First-principles data

According to r²SCAN+rVV10, O$_3$ adsorbed on the bare (0001) facet of Ru (coverage 0.99 per nm², reacted: split into 3 × O (on Ru), 2 O-O bonds opened) has a dispersion component of the adsorption energy from the nonlocal correlation functional of -0.31 eV.
At the r²SCAN+rVV10 level, HF adsorbed on bare MgO(100) (coverage 0.71 per nm², reacted: split into F (on Mg) and H (on O), 1 F-H bond opened) shows a dispersion component of the adsorption energy from the nonlocal correlation functional of -0.07 eV.
At the r²SCAN+rVV10 level, SiCl$_2$ adsorbed on the clean anatase TiO$_2$(101) surface (undissociated, 0.86 molecules/nm²) (remark: the gap nearly closes, so it's sensitive to the cell and method) shows a dispersion component of the adsorption energy from the nonlocal correlation functional of -0.34 eV, a change in zero-point vibrational energy on adsorption of 0.10 eV and a highest harmonic vibrational frequency of the adsorbate of 904 1/cm.
According to r²SCAN+rVV10, GeBr$_4$ adsorbed on the bare (111) facet of Cu (coverage 1.14 per nm², reacted: split into GeBr2 (on Cu) and 2 × Br (on Cu), 2 Br-Ge bonds opened) has a dispersion component of the adsorption energy from the nonlocal correlation functional of -0.92 eV.
According to r²SCAN+rVV10, InMe3 adsorbed on bare rutile SnO2(110) (coverage 0.78 per nm², reacted: split into InC2H6 (on O) and CH3 (on O), 1 In-C bond opened) (remark: electrons probably enter the slab's conduction band, so it's sensitive to the cell and method) has a dispersion component of the adsorption energy from the nonlocal correlation functional of -0.46 eV.
According to r²SCAN+rVV10, atomic H on AlN(0001) with three NH$_2$ and one NH$_3$ per four top Al atoms (adsorbate density 1.00 nm^-2) (remark: the program warned about an electronic state; a self-trapped state could be lower; the gap nearly closes, so it's sensitive to the cell and method; the slab has an unscreened polarization field) has a dispersion component of the adsorption energy from the nonlocal correlation functional of -0.14 eV, a change in zero-point vibrational energy on adsorption of 0.33 eV and a highest harmonic vibrational frequency of the adsorbate of 2826 1/cm.
At the r²SCAN+rVV10 level, SiI$_4$ adsorbed on the bare (0001) facet of Co (coverage 1.19 per nm², reacted: split into Si (on Co) and 4 × I (on Co), 4 I-Si bonds opened) shows a dispersion component of the adsorption energy from the nonlocal correlation functional of -1.23 eV.
At the r²SCAN+rVV10 level, F$_2$ adsorbed on the clean m-HfO$_2$($\bar{1}$11) surface (coverage 0.76 per nm², reacted: split into 2 × F (on Hf), 1 F-F bond opened) shows a dispersion component of the adsorption energy from the nonlocal correlation functional of -0.20 eV.
At the r²SCAN+rVV10 level, SiH$_3$ adsorbed on the bare (111) facet of Rh (coverage 1.01 per nm², reacted: split into SiH (on Rh) and 2 × H (on Rh), 2 Si-H bonds opened) shows a dispersion component of the adsorption energy from the nonlocal correlation functional of -0.30 eV.
At the r²SCAN+rVV10 level, ZnEt2 adsorbed on fluorinated bixbyite In2O3(111), with 10.1 F per nm² (undissociated, 0.56 molecules/nm²) (remark: the gap nearly closes, so it's sensitive to the cell and method; one of several forms of this termination; at best metastable, as a reacted form is lower in r2SCAN+rVV10) shows a dispersion component of the adsorption energy from the nonlocal correlation functional of -0.45 eV.
At the r²SCAN+rVV10 level, HBr on GaN(0001) with 75% of top Ga sites capped by NH$_2$ and 25% by NH$_3$ (coverage 0.95 per nm², reacted: split into Br (unbound) and H (on N), 1 Br-H bond opened) (remark: the slab has an unscreened polarization field) shows a dispersion component of the adsorption energy from the nonlocal correlation functional of -0.14 eV.
At the r²SCAN+rVV10 level, HF/α-Al$_2$O$_3$(1$\bar{1}$02), hydroxylated (terminal OH: 4.1 nm⁻², bridging OH: 4.1 nm⁻²) (coverage 0.82 per nm², reacted: split into F (on Al) and H (on O), 1 F-H bond opened) shows a dispersion component of the adsorption energy from the nonlocal correlation functional of -0.12 eV.